Calculated properties

Within harmonic transition-state theory on r2SCAN+rVV10//rev-vdW-DF2, the reaction Ru(PhEt)(chd)* → Ru(cyclo[C(CHCH3)CHCHCHCHCH])(chd)* + H* on Ru(0001) precovered with 10.1 H per nm² (1.59 nm² cell, PhEt: ethylbenzene, chd: 1,3-cyclohexadiene) (remark: the same calculation in rev-vdW-DF2 missed its lab check on clean surfaces' barriers; the search may have missed a lower arrangement of the layer; any barrier to entering the layer is left out; may be too fast, as any rise to the separated fragments isn't counted) is found to have a log10(s$_{r}$) at 300 °C, with s$_{r}$ the reactive sticking coefficient without blocking by the layer of 0.0.
Within r2SCAN, an O vacancy holding one H in amorphous InGaZnO4 of low density (4.75 g/cm³) (charge -1, with H bonded to Ga at 1.60 Å, Zn at 1.77 Å, and 2.76 Å from the nearest O) (remark: a learned potential made the glass; this method's wavenumbers just missed their lab check) is found to have a highest harmonic wavenumber of H of 1778 1/cm and a Bader charge on H of -0.40 e.
Within optB88-vdW//rev-vdW-DF2, the reaction Al(CH3)3F* + MoF5* → Al(CH3)2F* + Mo(CH3)F5* on Mo(321) (remark: this method puts whole depositions too far uphill; a bond is so stretched that an adsorbate may be little more than its pieces) is found to have a reaction energy with each species adsorbed separately of 0.40 eV.
Within r2SCAN, C on Si's site next to interstitial H in beta-Si3N4 [P63/m] (charge -3, C1 symmetry, local vibrational mode: the 3rd highest of 3 found about its light atoms, a bend or wag of H across its bond to C) (remark: further local modes may be missing) is found to have a fraction of the mode's kinetic energy localized on the defect's H atom of 0.80, a fractional contribution to the kinetic energy of the mode from one nitrogen atom located 1.53 Å from the defect carbon of 0.07, a fraction of the mode's kinetic energy localized on the defect's C atom of 0.07, a fractional contribution to the kinetic energy of the mode from one nitrogen atom located 1.51 Å from the defect carbon of 0.04 and a polar angle θ of the displacement relative to c (defect H) of 31 degrees.
Co at the Σ5 (210)[001] symmetric tilt grain boundary in fcc Cu (substituting for Cu, 7.0 solute atoms per nm²) was studied in PBEsol + Landauer transport (remark: the same calculation in r2SCAN missed its lab check on pure metals' clean boundaries; the solute hardly binds there; the solute's site lies off the boundary plane; the functionals differ widely on the added resistance; what a magnetic solute adds depends strongly on the functional), where its increase in resistance-area product over the clean boundary equals 0.484 fΩ m², its Sharvin-corrected specific resistance equals 0.624 fΩ m², its average probability of electron reflection equals 42.0 % and its Landauer conductance per unit cross-sectional area equals 0.6729 ×10¹⁵ S/m².
Within HSE06, the $\mathrm{As_{Si}}$ defect in alpha-quartz silica [No. 154] (minimum-energy configuration at every charge state) (remark: not checked against measurements) is found to have a defect relaxation volume in charge state -1 at E$_{F}$ = E$_{VBM}$ of 21.6 Å^3, a relaxation volume for q = -1, E$_{F}$ at the CBM of 4.8 Å^3, a sensitivity of the defect formation energy to biaxial tensile strain in the (001) plane, charge state -1, electron chemical potential at the VBM of -83 meV/%, a rate of change of the formation energy with uniaxial-stress tensile strain along [100], q = -1, Fermi energy at the valence band edge, lowest value over orientations of -60 meV/% and a formation energy change per unit tensile strain under [100] uniaxial stress, highest value over orientations, q = -1, E$_{F}$ at the valence band maximum of -5 meV/%.
the gas-phase dissociation Si(tBu)F3⁺ → SiF3⁺ + tBu was studied in ωB97M-V//ωB97X-D3(BJ) (remark: not checked against measurements), where its dissociation energy at 0 K equals 3.13 eV.
Within RPBE//r2SCAN+rVV10, the etch step *Hf + *OH + HF(g) + H2O(g) → *Hf-F + H2O(g) + H2O(g) (HF turning OH into H2O, with H2O as the proton's relay) on monoclinic HfO$_{2}$(-111), hydroxylated (2.3 nm⁻² terminal OH, 2.3 nm⁻² bridging OH, 2.3 nm⁻² H$_{2}$O) (1.31 nm² surface cell) (remark: not checked against measurements) is found to have an E$_{coads}$ of both molecules before reaction (negative if bound) of -0.71 eV, a reaction energy from the separated reactants to the separated products of -0.51 eV, a reaction energy ΔE = E(separated products) − E(separated reactants), best site found of -0.57 eV and an E(adsorbed products) − E(separated reactants) of -1.24 eV.
Ag in place of one Si atom in the top plane of the Si-terminated PtSi(011) surface (axes b < a < c) was studied in rev-vdW-DF2 (remark: run without spin, though it may be magnetic), where its z(Ag) − z(top atoms of clean surface) equals 0.35 Å, its off-site relaxation distance of silver equals 0.35 Å, its r(Ag–nearest Pt) equals 2.74 Å, its r(Ag–nearest Si) equals 2.81 Å, its Ag Bader charge equals 0.15 e and its maximal displacement magnitude among host atoms equals 0.18 Å.
Within r2SCAN+rVV10, Cu_5/1T-SnS$_{2}$ (monolayer) (most stable structure located, not reacted with the substrate) (remark: this method missed its lab check; a much lower form may have been missed; rests on an intact structure that is metastable against reacting with the surface) is found to have a reaction energy for dissociation into adsorbed fragments of 3 and 2 atoms of 0.66 eV.
Within r2SCAN with HSE06 band edges, the $\mathrm{Sb_{Al}}$ defect in corundum (alumina) (remark: a further charge may be stable) is found to have an upper limit of the stable charge-state range of 2 e.
Within r2SCAN, F on O's site in amorphous Ga2O3 (charge -1, as a fluoride ion, with two electrons trapped near it, with F bonded to Ga at 1.94 Å, Ga at 2.06 Å) (remark: a learned potential made the glass) is found to have a harmonic wavenumber of the highest localised defect vibration (host immobilised) of 435 1/cm and an atoms-in-molecules (AIM) charge on that fluorine atom of -0.82 e.
the gas-phase dissociative ionization e⁻ + SnCl2(NMe3) → SnCl(NMe3) + Cl⁺ + 2 e⁻ was studied in B2GP-PLYP-D3(BJ)//ωB97X-D3(BJ) (remark: not checked against measurements), where its thermochemical reaction threshold ΔE(0 K) equals 17.03 eV.
Within r2SCAN, a Zn atom (bonded to 5 O; to 4 O without the defect; 3.13 Å from the defect) at interstitial H (charge -1; as H on metal; nearest metals Zn at 1.7 Å, Ga at 1.7 Å, Zn at 3.1 Å, Ga at 3.2 Å and Zn at 3.2 Å) in amorphous gallium zinc oxide with an atomic Ga:Zn ratio of 5:1 (remark: not checked against measurements; a learned potential made the glass; usually not the lowest form at this charge; includes a lasting rearrangement of the glass; without the cell's charged background, about 0.2 eV higher per unit of positive charge; with the core hole its sign may differ) is found to have an initial-state Zn 1s core-level shift (CLS) from the mean Zn binding energy in the defect-free film of -0.45 eV and a Zn 1s binding energy shift in the initial-state approximation, relative to the same atom without the defect of -0.56 eV.
Within transition-state theory on optB88-vdW//r2SCAN+rVV10, the reaction Hf(NMe2)4 → C8H23HfN4* + H* (by C-H scission; Hf(NMe2)4 = tetrakis(dimethylamido)hafnium) at a full inhibitor layer of butanethiol (bound by BuSH → C4H9S* + H*; 5.1 per nm²) on clean (001) surface of C54-type TiSi$_{2}$ (cell footprint 1.57 nm², gas pressure set to 10 Pa) (remark: not checked against measurements; a higher saddle may lie on the way; an unconfirmed saddle; the slab has a lower form; with estimated vibrations) is found to have an activation energy of the reaction from the adsorbed state, from the local Arrhenius slope at 250 °C of 3.26 eV, a log k (base 10, k in s⁻¹) for the surface reaction from the adsorbed state at 250 °C of -23.3 and a log10 of the reaction probability at 250 °C of -35.9.
Within HSE06 (partly with r2SCAN force constants) + T-matrix and Boltzmann transport, the $\mathrm{Ag_{Al}}$ defect in 2H-aluminum nitride (defect charge -2, concentration 1e20 cm⁻³, carrier-phonon scattering not included) (remark: the same calculation in r2SCAN missed its lab check on dopants that give free carriers; the defect's scattering is probably a little low; from a small supercell, whose images affect the defect strongly) is found to have an average phonon-defect scattering rate at 2 THz of 9.3 ns⁻¹, an average phonon-defect scattering rate at 3 THz of 330 ns⁻¹, an average phonon-defect scattering rate at 4 THz of 47 ns⁻¹, an average phonon-defect scattering rate at 6 THz of 71 ns⁻¹, an average phonon-defect scattering rate at 8 THz of 140 ns⁻¹ and an average phonon-defect scattering rate at 12 THz of 150 ns⁻¹.
a free-standing (001) slab of monoclinic (P21/c) ZrO$_{2}$ with 6 cation layers (O → NH substitution, 2 per 27 Å² on each side) was studied in r2SCAN on r2SCAN+rVV10 geometries (remark: not checked against measurements), where its surface energy per unit area (mean of both faces, relative to the crystal and free NH3 and H2O at 0 K) equals 2.88 J/m2, its E$_{rel}$ w.r.t. bulk monoclinic P21/c, NH$_{3}$(g) and H$_{2}$O(g) at 0 K equals 804.3 meV per cation and its substitution energy relative to the clean slab, per O replaced by NH, with NH$_{3}$ as reactant and H$_{2}$O as by-product (negative if exothermic) equals 1.089 eV.
A surface Ti atom (bonded to 5 N, and to Cl of the adsorbate; 0.1 Å below the adsorbate-free surface's top heavy atom; one of 3 alike) beside the adsorbed product of the step HfCl4 → HfCl3* + Cl* on clean (100)-oriented TiN surface (surface concentration Γ = 0.86 nm⁻²) was studied in RPBE ΔSCF on r2SCAN+rVV10 geometries (remark: its lab check passed, but had no case like this; the program warned about the relaxation's electronic state; the product may have lower forms), where its Ti 2p3/2 core-level shift with respect to the substrate line equals -0.01 eV.
Within HSE06, the $\mathrm{Tc_{i}}$ defect in diamond cubic silicon [No. 227] (charge -1, spin 1, about Td symmetry, nucleus: Si with 4 Si at 2.31 to 2.38 Å and 1 Tc at 2.46 Å, 2.46 Å from the atom with the most spin, mean of 4 alike) (remark: sensitive to the k-mesh) is found to have a net spin within the atom's Voronoi cell of 0.142 electrons, a PAW-sphere s spin population of the atom of 0.002 electrons and a l = 1 component of the spin population in the atom's PAW sphere of 0.051 electrons.
Within scalar-relativistic r2SCAN, the isolated neutral Kr–I diatomic system (lowest-energy spin-unrestricted solution found) is found to have a mean-square total spin ⟨S²⟩ at a distance of 2.2 Å of 0.75, a mean-square total spin ⟨S²⟩ at a distance of 2.4 Å of 0.75, a mean-square total spin ⟨S²⟩ at a distance of 2.6 Å of 0.75, a mean-square total spin ⟨S²⟩ at a distance of 2.8 Å of 0.75, a mean-square total spin ⟨S²⟩ at a distance of 3 Å of 0.75 and a mean-square total spin ⟨S²⟩ at a distance of 3.25 Å of 0.75.
Within PBEsol, non-polar orthorhombic (Pbcn) HfO2 with Ti on 6.25% of the cation sites (clamped to the polar phase's (111) plane at +2% biaxial strain, in its own lowest orientation, one quasi-random Hf30Ti2O64 cell) (remark: not checked against measurements) is found to have a ΔE vs. polar Pca21 film of 33.7 meV per formula unit.
Within ωB97X-D3(BJ), the gas-phase oxidative addition RhCl(CO) + HI → RhHClI(CO) is found to have an atomic charge of Rh in the first reactant from Hirshfeld population analysis of 0.40 e, a d(I–H) of the reacting bond in the second reactant of 1.61 Å, an I-H Mayer BO (reacting bond, reactant 2) of 0.99 and a q$_{Hirshfeld}$(I) in reactant 2 of -0.06 e.
Within r2SCAN + SOC, lutetium ruthenium boride (LuRuB$_{4}$) [No. 55] (r²SCAN meta-GGA geometry, axes labelled b, a, c from longest to shortest) is found to have a G/A (ballistic) across (001) of 0.223 ×10¹⁵ S/m², a G/A (ballistic) across (100) of 0.265 ×10¹⁵ S/m², a G/A (ballistic) across (010) of 0.248 ×10¹⁵ S/m², a G/A (ballistic) across (110) of 0.266 ×10¹⁵ S/m², a G/A (ballistic) across (101) of 0.246 ×10¹⁵ S/m² and a G/A (ballistic) across (011) of 0.231 ×10¹⁵ S/m².
Within PBE0-D3(BJ)//ωB97X-D3(BJ), gaseous PF5 (name: phosphorus pentafluoride) (remark: not checked against measurements) is found to have an adiabatic IE to a weakly bound cationic complex of fragments of 12.96 eV, an AEA of 1.06 eV and an anion vertical electron detachment energy (VEDE) of 3.25 eV.
θ-CuAl$_{2}$(001) slab with Al termination and an AlCl adsorbate layer (surface cell area 1.46 nm²) was studied in optB88-vdW//rev-vdW-DF2 (remark: not checked against measurements), where its mean adsorption energy (per adsorbate, negative for favorable adsorption) at a surface density of 0.7 nm⁻² equals -1.64 eV, its mean adsorption energy (per adsorbate, negative for favorable adsorption) at a surface density of 2.7 nm⁻² equals -1.86 eV, its mean adsorption energy (per adsorbate, negative for favorable adsorption) at a surface density of 4.1 nm⁻² equals -1.84 eV, its mean adsorption energy (per adsorbate, negative for favorable adsorption) at a surface density of 8.2 nm⁻² equals -1.87 eV, its mean adsorption energy (per adsorbate, negative for favorable adsorption) at a surface density of 8.9 nm⁻² equals -1.76 eV and its mean adsorption energy (per adsorbate, negative for favorable adsorption) at a surface density of 9.6 nm⁻² equals -1.69 eV.
polar orthorhombic (Pca21) HfO$_{2}$ with Sc on 12.5% of the cation sites and Ta on 12.5% of the cation sites (zero stress, single Hf$_{24}$Sc$_{4}$Ta$_{4}$O$_{64}$ SQS, homogeneous polarization switching via Pbcm, O ions crossing the cation planes) was studied in HSE06 on r2SCAN+rVV10 geometries (remark: not checked against measurements), where its polarization switching barrier equals 183.7 meV per formula unit.
Within ωB97M-V//PBE0-D3(BJ), gaseous CoCl2(PH3) is found to have a spin multiplicity of the ground state of 4.
Within LC-ωPBE-D3(BJ)/SMD//B3LYP-D4, HF$_{2}$⁻ attack on a Si(OH)$_{3}$-OSiH$_{3}$ cluster representing SiO$_{2}$ with Si–O bond rupture in aqueous medium (extra explicit waters: 3, etchant: 1 M, mechanism: associative) (remark: this method missed its lab check) is found to have a ΔG‡(25 °C, largest rise from reactants or any earlier minimum) of 51.4 kJ/mol and a log10 of the reaction rate per bond in 1/s from the Eyring equation at 25 °C with 1 M etchant of 3.8.
Within rev-vdW-DF2, the reaction MoF* → Mo* + F* on Mo/N-terminated β-Mo2N(001) is found to have a Mo-F bond length in the transition state (breaking bond) of 3.32 Å, a magnitude of the TS imaginary frequency with the slab atoms held fixed of 56 1/cm, a net Bader charge of the adsorbate at the transition state of -0.74 e and a zero-point energy correction to the forward activation energy of -0.02 eV.
gaseous SiHFI2⁺ (doublet, cation of: fluorodiiodosilane) was studied in ωB97X-D3(BJ), where its H-Si-I bond angle equals 116 degrees and its iodine–silicon–iodine angle equals 83 degrees.
the aqueous equilibrium [Ta(C6H4O2)(OH)3(H2O)] + C6H6O2 ⇌ [Ta(C6H4O2)2(OH)(H2O)2] + H2O (ligand, in any protonation state: catecholate) was studied in ωB97M-V/SMD//B3LYP-D4 with no outer waters (remark: not checked against measurements, and ωB97M-V/SMD's mean absolute error on binding constants is 8.1 log units), where its logarithmic equilibrium constant log K at 25 °C equals -1.1 and its standard Gibbs free energy change for the reaction at 25 °C equals 6.5 kJ/mol.
Within ωB97X-D3(BJ), gaseous ClCN (name: cyanogen chloride) is found to have a q$_{Hirshfeld}$(Cl) of 0.14 e, a q$_{Hirshfeld}$(C) of 0.07 e and a q$_{Hirshfeld}$(N) of -0.22 e.